Within PBEsol ΔSCF on r2SCAN+rVV10 geometries, a Cl atom (bonded to Ta) of intact adsorbed TaCl5 on bare MgO(100) (coverage 0.71 per nm²) (remark: not checked against measurements; a bond of the surface opens) is found to have a core-level Cl 2p3/2 binding-energy shift relative to Cl bonded to Ta in gaseous TaCl5, a mean over 5 such atoms of -3.03 eV. rutile TiO2 with 2 In_Ti and 2 H_i per 8-f.u. cell (lowest arrangement found, stress-free, space group Pm, the ideal rutile cell's axes a ≤ b, single domain at 0 K and fixed strain) was studied in DFT (LDA) (remark: the same calculation in r2SCAN+rVV10 missed its lab check; undoped rutile TiO2 comes out much too soft), where its Tr(ε_static)/3 equals 61.6, its a-axis static dielectric constant equals 64.6, its static εr along b equals 71.6 and its zero-frequency relative permittivity for E ∥ c equals 48.5. interphase-boundary diffusion of W along coincidence-matched Mo(110)/Ta-terminated WC-prototype TaN(0001) (15:14 coincidence cell, rotation angle 0.4°, TaN strained by 1.4% and -0.7%) was studied in DFT (r2SCAN) (remark: this method missed its lab check; an idealized interface), where its ΔE for moving the solute from its most stable bulk Mo site to the segregation site (negative = downhill) equals -0.01 eV. A C atom (in C6H16N2Ti; bonded to 3 H and N; 2.3 Å above the adsorbate-free surface's top heavy atom) of the adsorbed product of the step O-H* + O-Ti(NEtMe)3* → (O)2Ti(NEtMe)2* + HNEtMe (earlier: Ti(NEtMe)4 binds at O-H and loses NEtMe as HNEtMe) on hydroxyl-covered anatase TiO2(001) with a terminal OH density of 4.7 × 10¹⁴ cm⁻² (surface coverage 0.78 nm⁻²) was studied in r2SCAN ΔSCF on r2SCAN+rVV10 geometries (remark: not checked against measurements; the real surface's full reconstruction is left out; the product may have lower forms), where its core-level C 1s binding-energy shift (relative to C bonded to 3 H and N in gaseous Ti(NEtMe)4, a mean over 4 such atoms) equals 0.31 eV, its initial-state part of the C 1s shift (relative to C bonded to 3 H and N in gaseous Ti(NEtMe)4, a mean over 4 such atoms) equals 1.19 eV and its final-state (screening) part of the C 1s shift (relative to C bonded to 3 H and N in gaseous Ti(NEtMe)4, a mean over 4 such atoms) equals -0.88 eV. Within PBEsol at r2SCAN's lattice, a nearest-neighbor Mg(Al)–H(i) pair in theta-aluminum(III) oxide (charge 0, C1 symmetry, local vibrational mode: the highest of 2, mainly a stretch of O-H) (remark: rough, as the stretch pulls hard on its neighbours) is found to have a harm. freq. of 2872 cm^-1. Within transition-state theory with Eckart tunneling on r2SCAN-D4//ωB97X-D3(BJ), the gas-phase abstraction TaF5 + GeH3 → TaF4 + GeH3F (remark: not checked against measurements; strong spin-orbit coupling is left out) is found to have a log₁₀[k∞(100 °C)/(cm³ molec⁻¹ s⁻¹)] of -19.1, a log₁₀[k∞(200 °C)/(cm³ molec⁻¹ s⁻¹)] of -17.8, a log₁₀[k∞(300 °C)/(cm³ molec⁻¹ s⁻¹)] of -17.0 and a log₁₀[k∞(400 °C)/(cm³ molec⁻¹ s⁻¹)] of -16.4. Within r2SCAN ΔSCF, a nearest-neighbor As(Ga)–Zn(Ga) pair in zinc-blende gallium monoarsenide (charge +1, atom: Zn with 4 As at 2.42 to 2.48 Å, part of the defect) (remark: such values missed their lab check, which had only other elements; one k-point can split like atoms by about 0.3 eV) is found to have a Zn 2p core-level binding energy shift relative to substitutional Zn on the Ga site in charge state -1 of 0.55 eV, an initial-state contribution to the Zn 2p core-level shift relative to substitutional Zn on the Ga site in charge state -1 of 0.59 eV and a core-hole screening contribution to the Zn 2p binding-energy shift with respect to substitutional Zn_Ga with charge -1 of -0.04 eV. A hydroxyl's O at interstitial H (charge +1) in amorphous Ga-Zn oxide (Ga:Zn = 5:1) was studied in LAK with a full core hole on r2SCAN geometries (remark: such values missed their lab check; a learned potential made the glass; some sites include a lasting rearrangement of the glass), where its centre of gravity of the oxygen K-edge absorption spectrum in the range 528–548 eV (broadened by 1 eV, calibrated to the experimental ZnO peak), mean for the 3 sites with 2 Ga and 1 Zn nearest neighbours equals 539.36 eV, its centre of gravity of the oxygen K-edge absorption spectrum in the range 528–548 eV (broadened by 1 eV, calibrated to the experimental ZnO peak), mean for the 4 sites with 1 Ga and 1 Zn nearest neighbours equals 539.42 eV, its E_onset(defect) − E_onset(defect-free) for the O K edge of the same atom, averaged over 33 sites equals 1.87 eV, its displacement of the oxygen K-edge absorption threshold energy from the same atom's defect-free value, minimum over 33 sites equals 0.89 eV, its chemical shift of the O K absorption edge onset relative to the same atom with no defect (top of the range over 33 sites) equals 3.09 eV and its SD (1σ) of the shift in O K-edge XANES onset energy over 33 sites equals 0.50 eV. A W atom (in Cl5W; bonded to 5 Cl, and to Co and Si of the surface) of reacted WCl6 (split into Cl5W (on Co and Si) and Cl (on Si)) on clean Si-Co-Si trilayer-terminated CoSi2(111) (surface coverage 0.91 nm⁻²) was studied in PBEsol ΔSCF on r2SCAN+rVV10 geometries (remark: its lab check passed, but had no case like this; its calibration, in a metal, may not carry over; other products may be lower; less sure for a transition metal in a compound), where its W 4f7/2 core-level binding energy relative to EF (calibrated against one experimental peak) equals 32.37 eV. An O atom (bonded to 2 In, 1 Ga and 1 Zn; 3.32 Å from the defect) at interstitial H (charge -1; as a hydroxyl; nearest metals In at 2.3 Å, Ga at 2.5 Å, Ga at 2.6 Å, Ga at 2.7 Å and Zn at 3.0 Å) in amorphous 2:3:1 indium-gallium-zinc oxide was studied in LAK on r2SCAN geometries (remark: such values missed their lab check; a learned potential made the glass; metals trap two of the electrons, and in HSE06 such forms are almost never as stable as charge +1; includes a lasting rearrangement of the glass), where its C_Q (e²qQ/h) of ¹⁷O equals 3.46 MHz. Within HSE06 on r2SCAN geometries, a single interstitial Co atom in a-HfAl2O5 (charge state q = 0, lowest-energy site per supercell, averaged over supercells) (remark: not checked against measurements; a learned potential made the glass; the glass settled further in some cells) is found to have an E_sol vs. isolated Co atom of -1.21 eV. A nearest-neighbor B(Si)–La(Hf) pair in hafnon (hafnium(IV) silicate) (defect charge -1, Cs point symmetry) was studied in RPBE at r2SCAN's lattice, where its average B–O bond length over 4 bonds to the defect B equals 1.477 Å.